Simulation summary

rev-vdW-DF2 gives the band of the antisymmetric Hf-N stretch of N bonded to two C and Hf (mixed with the rock of CH3 bonded to N; symmetric N-C stretch of CH3 bonded to N; one mode per cell) at the reacting site after the step Ge-O-H* + Hf(NMe2)4 → Ge-O-Hf(NMe2)3* + HNMe2 (earlier: GeCl4 binds at O-H and loses Cl as HCl, then H2O replaces the grafted group's Cl with OH, releasing HCl (three times)) on low-cristobalite SiO2(101) (single-silanol coverage: 4.9 nm⁻²) (1.6 nm² per periodic cell) (remark: such values missed their lab check in r2SCAN+rVV10; the product may have lower forms) a harmonic normal-mode frequency of 528 cm⁻¹.